Simulation summary

| Crystal | Symmetry | Case | Functional | Remark | Result | lab value |
|---|---|---|---|---|---|---|
| beta-CuCNS | R3m | Re atom occupying a Cu lattice site, 1 out of 8 | WC | doubtful | calculated widest gap in the density of states around E_F 1.024 eV | CuCNS (β, R3m): optical gap 3.6 eV (p-type, absorption edge at 345 nm, diffuse reflectance) |
| Zr₆BiSb | Pm3̄ | Ag atom occupying a Bi lattice site, 1 out of 4 | r2SCAN+SOC | - | ΔE_sub 0.83 eV | - |